Calculated properties

## Co [Fm-3m], close-packed B-type step (triangular microfacet) on the (111) surface, non-reconstructed (775) vicinal slab, 1 ML step height, 13.4 Å terrace width
r2SCAN+rVV10 on rescaled PBEsol geometries results
remark: such dipoles came out smaller than the few measured ones
step dipole moment per repeat unit (positive when it reduces the work function): 0.217 D

## Pt [Fm-3m], close-packed ledge of type A, with a fourfold microfacet, on (111)-oriented surfaces, non-reconstructed (223) vicinal slab, 1 ML step height, 11.2 Å terrace width
LDA on rescaled PBEsol geometries results
remark: such dipoles came out smaller than the few measured ones
step dipole moment per repeat unit (positive when it reduces the work function): 0.072 D